## Tl2MnZr2Se6 in C2/m
r2SCAN+rVV10 results
Bader volume averaged over Tl sites: 30.5 Å^3
Bader volume averaged over Mn sites: 12.4 Å^3
Bader volume averaged over Zr sites: 13.4 Å^3
Bader volume averaged over Se sites: 32.2 Å^3

## FePO4·H2O in C2/c
r2SCAN+U results
Bader volume averaged over Fe sites: 7.7 Å^3
Bader volume averaged over H sites: 1.4 Å^3
Bader volume averaged over P sites: 2.7 Å^3
Bader volume averaged over O sites: 14.9 Å^3

## Tl3Al7S12 in P2_1
r2SCAN results
Bader volume averaged over Tl sites: 34.0 Å^3
Bader volume averaged over Al sites: 5.2 Å^3
Bader volume averaged over S sites: 33.9 Å^3

## Cs2KAcCl6 in P2_1/c
r2SCAN+rVV10 results
Bader volume averaged over Cs sites: 40.1 Å^3
Bader volume averaged over K sites: 20.7 Å^3
Bader volume averaged over Ac sites: 24.2 Å^3
Bader volume averaged over Cl sites: 38.9 Å^3

## Ga6Al5 in C2/m
r2SCAN results
Bader volume averaged over Ga sites: 20.7 Å^3
Bader volume averaged over Al sites: 13.7 Å^3

## Nb4V2In3C3 in C2/c
r2SCAN results
Bader volume averaged over Nb sites: 14.2 Å^3
Bader volume averaged over V sites: 10.6 Å^3
Bader volume averaged over In sites: 22.7 Å^3
Bader volume averaged over C sites: 11.4 Å^3

## Sr2ZnPtO6 in P2_1/c
r2SCAN results
Bader volume averaged over Sr sites: 15.7 Å^3
Bader volume averaged over Zn sites: 8.1 Å^3
Bader volume averaged over Pt sites: 11.0 Å^3
Bader volume averaged over O sites: 12.3 Å^3

## Ag3TaSe2S2 in Cmm2
r2SCAN+rVV10 results
Bader volume averaged over Ag sites: 23.1 Å^3
Bader volume averaged over Ta sites: 14.4 Å^3
Bader volume averaged over Se sites: 35.4 Å^3
Bader volume averaged over S sites: 30.1 Å^3

## B2 CaO
r2SCAN results
Bader volume averaged over Ca sites: 10.9 Å^3
Bader volume averaged over O sites: 13.5 Å^3

## Sc6Bi5Te in C2/m
r2SCAN+rVV10 results
Bader volume averaged over Sc sites: 12.7 Å^3
Bader volume averaged over Bi sites: 40.5 Å^3
Bader volume averaged over Te sites: 39.1 Å^3

## Ba2Mg2As2O in P63/mmc
r2SCAN+rVV10 results
Bader volume averaged over Ba sites: 27.1 Å^3
Bader volume averaged over Mg sites: 6.7 Å^3
Bader volume averaged over As sites: 44.5 Å^3
Bader volume averaged over O sites: 16.4 Å^3

## IrSi64 in P-43m
r2SCAN results
Bader volume averaged over Ir sites: 20.8 Å^3
Bader volume averaged over Si sites: 19.9 Å^3

## Y6InGa2 in Immm
r2SCAN results
Bader volume averaged over Y sites: 22.8 Å^3
Bader volume averaged over In sites: 47.7 Å^3
Bader volume averaged over Ga sites: 32.7 Å^3

## Mn3Fe2O8 in C2/m
r2SCAN+U results
Bader volume averaged over Mn sites: 6.7 Å^3
Bader volume averaged over Fe sites: 10.3 Å^3
Bader volume averaged over O sites: 11.9 Å^3

## Sr5Au4Ge in P4/mmm
r2SCAN results
Bader volume averaged over Sr sites: 19.6 Å^3
Bader volume averaged over Au sites: 35.8 Å^3
Bader volume averaged over Ge sites: 36.9 Å^3

## Cu4Sb in I4/m
r2SCAN results
Bader volume averaged over Cu sites: 12.3 Å^3
Bader volume averaged over Sb sites: 19.6 Å^3